Q: What does PBEsol give for ordered Zn0.2Cd0.8S0.4Se0.6 in R3m?
A: The lowest ω_opt(Γ) (< 0 if imaginary) is 25.29 cm⁻¹.

Q: What does PBEsol give for CdSc2O in R3m?
A: The lowest ω_opt(Γ) (< 0 if imaginary) is 84.57 cm⁻¹, the basal-plane ρe-ph at 300 K is 37.40 μΩ·cm, the ρph(300 K) along c is 176.6 μΩ·cm, the electron-phonon coupling strength λ is 0.440 and the electron MFP at 300 K is 3.856 nm.

Task: estimate the r2SCAN result for MnRh2Al3 in P4/mmm (+1.5% biaxial strain in the (001) plane, other dimensions held).
Answer: lowest ω_opt(Γ) (< 0 if imaginary) 112.0 cm⁻¹

Q: What does r²SCAN+rVV10 give for SbSeH in P-1?
A: The lowest ω_opt(Γ) (< 0 if imaginary) is -51.59 cm⁻¹.

Q: What does PBEsol give for Hf2Mo2C3N in Pmmm?
A: The lowest ω_opt(Γ) (< 0 if imaginary) is 53.83 cm⁻¹.

Q: What does r2SCAN give for Sc2CdGa in Fm-3m?
A: The lowest ω_opt(Γ) (< 0 if imaginary) is 131.8 cm⁻¹.

Task: estimate the PBEsol result for V2CuSi in P4/mmm.
Answer: lowest ω_opt(Γ) (< 0 if imaginary) 173.1 cm⁻¹

Q: What does r2SCAN give for BaAg2Si2 in I4/mmm (on the lattice of BaAg2Ge2)?
A: The lowest ω_opt(Γ) (< 0 if imaginary) is 56.10 cm⁻¹.

Task: estimate the SevenNet-l3i5 (machine-learned potential) result for TaMo2SiC4 in P3m1 (remark: doubtful: it relaxed to a cell whose proportions differ from the given one's by over 8%).
Answer: lowest ω_opt(Γ) (< 0 if imaginary) 25.48 cm⁻¹

Task: estimate the r2SCAN result for ordered YZn2Al0.5Ga1.5 in C222.
Answer: lowest ω_opt(Γ) (< 0 if imaginary) 62.22 cm⁻¹

Task: estimate the SG4 result for BaMgSe2 in P6_3/mmc.
Answer: lowest ω_opt(Γ) (< 0 if imaginary) 48.88 cm⁻¹

Q: What does PBEsol give for Cd4SbAsCl2 in I-4?
A: The lowest ω_opt(Γ) (< 0 if imaginary) is 26.56 cm⁻¹.

Task: estimate the r2SCAN result for Be2Si2P3Sb in C2.
Answer: lowest ω_opt(Γ) (< 0 if imaginary) 142.2 cm⁻¹

Q: What does PET-MAD-S 1.6 (machine-learned potential) give for CdSe in P3121?
A: The lowest ω_opt(Γ) (< 0 if imaginary) is 21.46 cm⁻¹.

Task: estimate the r²SCAN+D4 result for Rb2K2BeAsP in R3m.
Answer: lowest ω_opt(Γ) (< 0 if imaginary) 37.30 cm⁻¹, direction-averaged optical dielectric constant 4.116 and static refractive index n(0) averaged over directions 2.029

Task: estimate the HSE06 result for TaRh2 in Cmcm.
Answer: lowest ω_opt(Γ) (< 0 if imaginary) 88.55 cm⁻¹